With ωB97X-D3(BJ), we obtain for the abstraction reaction SiBr$_{4}$ + H → SiBr$_{3}$ + HBr in the gas phase a H-Br distance (new bond in the second product) of 1.42 Å and a H-Br Mayer bond order (new bond in the second product) of 0.99.
With ωB97X-D3(BJ), we obtain for the product complex of the gas-phase silylation WBr5 + SiH4 → W(SiH3)Br4 + HBr (doublet) a H-Br distance (bond that the reaction forms) of 1.43 Å and a H-Br Mayer bond order (bond that the reaction forms) of 0.93.